Q: What does DFT (LDA) give for fluorite-type CoSi2 (Fm-3m) (at 6 GPa)?
A: The density of states N(E) averaged over approximately E$_F$ ± 0.2 eV is 0.331 states/eV per atom and the average Fermi velocity is 7.621 10⁵ m/s.

Task: estimate the DFT (PBE) result for MgZr$_2$TiBi$_2$ (Immm, No. 71) ((001)-plane biaxial strain: +2%).
Answer: atomic volume 23.7 Å^3/atom

Task: estimate the DFT (LDA) result for Ti$_3$C$_2$Si (P6$_3$/mmc, No. 194) (remark: doubtful: it includes the strain energy of another functional's geometry).
Answer: E$_f$ -0.92 eV/atom

Task: estimate the PET-OMat-S (machine-learned potential) result for TiFe$_6$Si$_6$ (P6/mmm, No. 191).
Answer: lowest zone-center optical phonon frequency (negative if imaginary) 141.0 1/cm

Task: estimate the PET-OMAD-S+D3(BJ) (machine-learned potential) result for HfGeTe$_4$ (Cmc2$_1$, No. 36) ((010)-plane biaxial strain: +0.75%).
Answer: strain-induced change in total energy 0.788 meV per atom and average in-plane stress (σ$_{xx}$ + σ$_{yy}$)/2 (tensile > 0) 0.629 GPa

Q: What does HSE06@PBE give for ZrSi$_2$O$_6$ (C2, No. 5) (uniaxially strained by +1% along [100])?
A: The calculated min. direct gap is 7.084 eV.

Q: What does DFT (r2SCAN) give for HfTiZr2O8 (P-1) (-3% biaxial strain in the (001) plane)?
A: The calculated min. direct gap is 2.982 eV.

Task: estimate the DFT (PBEsol) result for stannite Cu2ZnGeS4 (I-42m, #121) (at 4 GPa).
Answer: m$_e$* 0.14 m₀